{"formula": "cubic Ga4PN3", "sg": "No. 215", "xc": "r²SCAN", "remark": "doubtful: it includes the strain energy of another functional's geometry", "energy relative to the composition-weighted average of GaP and GaN in their F-43m forms [meV atom⁻¹]": 214.2}
{"formula": "orthorhombic InGaAlSb3", "sg": "No. 44", "case": "neutral Sb-on-In antisite, biaxially strained by +2% in the (100) plane (tetragonal {100}), cell of 30 atoms, relative to the elemental phases", "xc": "PBE+D3(BJ)", "remark": "doubtful: it includes the strain energy of another functional's geometry", "ΔE_f [eV]": 1.48}